Calculated properties

Formula, Space group, Case, Theory, Remark, Surface energy [J/m2]
ordered Mg0.5Hg0.5Se, Pna21, "(100) surface, thickness t = 3.7 Å", HSE06 hybrid DFT, -, 0.23
La2AgSn2, P4/mbm, "(100) surface, thickness t = 11.4 Å", DFT (PBEsol), -, 1.02
Mn2CoSn, F-43m, "(110) surface, thickness t = 4.2 Å", optPBE-vdW, doubtful: it includes the strain energy of another functional's geometry, 1.37
Zr4CN3, P-3m1, "(11-20) surface, 8.0 Å film", DFT-LDA, doubtful: it includes the strain energy of another functional's geometry, 3.01
ScHfIr2, P4/mmm, "(110) surface, thickness t = 4.4 Å", optB88-vdW, doubtful: it includes the strain energy of another functional's geometry, 1.89
Ti2NbPd8, C2/m, "(100) surface, thickness t = 13.2 Å", DFT (PBEsol), -, 2.25
SrPtGe, P213, "(001) surface, 6.6 Å film", PET-MAD-S 1.6 (machine-learned potential), -, 1.02
Ni5Ge, Cmmm, "(100) surface, 7.1 Å film", DFT (PBEsol), -, 2.32
Li2RaGeSe4, I-42m, "(100) surface, thickness t = 10.5 Å", HSE06 hybrid DFT, -, 0.36
In3GaPAs3, P3m1, "(11-20) surface, 10.5 Å film", PBEsol+D3(BJ), doubtful: it includes the strain energy of another functional's geometry, 0.79
CaZrIr2, P4/mmm, "(110) surface, thickness t = 9.1 Å", DFT (PBEsol), -, 1.73
GdSeO3Cl, Pnma, "(010) surface, 3.5 Å film", MACE-MPA-0 (machine-learned potential), -, 0.48
Sc3BiTe2, Immm, "(001) surface, 6.2 Å film", PET-OMat-S (machine-learned potential), -, 0.63
Pb2CdSSe2, Imm2, "(100) surface, thickness t = 10.3 Å", DFT (PBEsol), -, 0.58
Co2NiAl3, P4/mmm, "(110) surface, thickness t = 8.0 Å", DFT-LDA, doubtful: it includes the strain energy of another functional's geometry, 2.31
Ba2Ca3Ag2, C2/m, "(110) surface, 8.4 Å film", r2SCAN meta-GGA, -, 0.51
NaAcPo2, R-3m, "(11-20) surface, 7.2 Å film", HSE06 hybrid DFT, -, 0.56
Co2PtNi2, C2/m, "(001) surface, thickness t = 12.1 Å", HSE06 hybrid DFT, doubtful: it includes the strain energy of another functional's geometry, 1.64
MnCu3Al4, P4/mmm, "(110) surface, thickness t = 8.2 Å", r2SCAN meta-GGA, -, 1.23
SrCaNF, R3m, "(11-20) surface, thickness t = 10.8 Å", optB86b-vdW, doubtful: it includes the strain energy of another functional's geometry, 1.16
Ba2BiI, R-3m, "(10-10) surface, thickness t = 13.1 Å", HSE06 hybrid DFT, doubtful: it includes the strain energy of another functional's geometry, 0.60
V2Rh3, Immm, "(001) surface, thickness t = 20.6 Å", DFT (PBEsol), -, 2.45
MgZn2Al2, I4/mmm, "(100) surface, thickness t = 11.6 Å", HSE06 hybrid DFT, doubtful: it includes the strain energy of another functional's geometry, 1.07
Nb4Ru5Ir, P-1, "(100) surface, 8.9 Å film", DFT (PBEsol), -, 2.64